orthorhombic SiAs2 (Pbam), sheet, 1 layer by TASK → electron affinity (EA) 3.33 eV
SrOs2O6 (P-31m), (10-11) surface, 10.2 Å film by HISS+SOC → electron affinity (EA) 4.71 eV
NaP (P212121), (001) surface, 15.1 Å film by r²SCAN → electron affinity (EA) 1.19 eV
orthorhombic CsO4I (Pnma), (001) surface, 14.4 Å film by HSE03+SOC → electron affinity (EA) 3.83 eV
InAsS₃, ultrathin sheet by PBEsol → electron affinity (EA) 4.68 eV
BiMnO₃(1 0 0) surface (Pnma, orthorhombic), 8.4 Å slab by HISS (remark: doubtful: this k-mesh is coarse for a metal) → electron affinity (EA) 4.22 eV
CaTiF₆(0 0 1) surface (Fm3̄m, cubic), 12.3 Å slab by PBEsol → electron affinity (EA) 4.67 eV
InSeF (C2/m, monoclinic), ultrathin sheet, 1 monolayer by r2SCAN+rVV10 → electron affinity (EA) 4.07 eV